Simulation summary

| Crystal | Space group | Method | Result | expt. |
|---|---|---|---|---|
| B2 TiCo | Pm-3m | r2SCAN meta-GGA | scattering efficiency of the strongest Raman line 0 ×10⁻⁹ per cm per sr; total Raman scattering efficiency 0 ×10⁻⁹ per cm per sr | - |
| rock-salt strontium sulfide | Fm-3m | r²SCAN+rVV10 and r²SCAN | scattering efficiency of the strongest Raman line 0 ×10⁻⁹ per cm per sr; total Raman scattering efficiency 0 ×10⁻⁹ per cm per sr; average electronic dielectric constant 4.30 | electronic permittivity 4.36 (rock-salt) |
| LaIn<sub>3</sub> intermetallic | Pm-3m | r2SCAN meta-GGA | scattering efficiency of the strongest Raman line 0 ×10⁻⁹ per cm per sr; total Raman scattering efficiency 0 ×10⁻⁹ per cm per sr | - |
| rock-salt sodium iodide | - | r²SCAN+rVV10 and r²SCAN | scattering efficiency of the strongest Raman line 0 ×10⁻⁹ per cm per sr; total Raman scattering efficiency 0 ×10⁻⁹ per cm per sr; average electronic dielectric constant 3.21 | electronic permittivity 2.93 |